{"formula": "borophosphosilicate glass with three B and two P to 14 Si (modelled as Si28B6P4O75)", "case": "one Ar atom, at one cell's lowest site, centred 3.09 Å from the nearest atom of the undisturbed glass, closest contact Ar to O 3.17 Å, at rest", "xc": "r²SCAN+rVV10", "remark": "the glass is a bond-switching model", "QTAIM charge of Ar [e]": 0.00, "greatest distance moved by any atom of the glass [Å]": 0.08, "glass strain energy [eV]": 0.00}
{"formula": "amorphous Si3N4", "case": "one Ar atom, at one cell's lowest site, centred 2.69 Å from the nearest atom of the undisturbed glass, closest contact Ar to N 2.77 Å, at rest", "xc": "r²SCAN+rVV10", "remark": "a learned potential made the glass", "QTAIM charge of Ar [e]": -0.04, "greatest distance moved by any atom of the glass [Å]": 0.10, "glass strain energy [eV]": 0.12}
{"formula": "vitreous Ta2O5", "case": "one Ar atom, at one cell's bottleneck, in a ring of 5 Ta and 5 O atoms, centred 0.56 Å from the nearest atom of the undisturbed glass, closest contact Ar to O 2.55 Å, at the transition state", "xc": "r²SCAN+rVV10", "remark": "a learned potential made the glass; bonds of the glass change", "QTAIM charge of Ar [e]": -0.01, "greatest distance moved by any atom of the glass [Å]": 2.32, "glass strain energy [eV]": 1.51, "locked-in strain energy following removal of the guest species [eV]": 0.52}
{"formula": "vitreous HfO2", "case": "one Ar atom, at one cell's lowest site, centred 2.34 Å from the nearest atom of the undisturbed glass, closest contact Ar to O 2.57 Å, at rest", "xc": "r²SCAN+rVV10", "remark": "a learned potential made the glass; bonds of the glass change", "QTAIM charge of Ar [e]": -0.04, "greatest distance moved by any atom of the glass [Å]": 0.73, "glass strain energy [eV]": 0.48}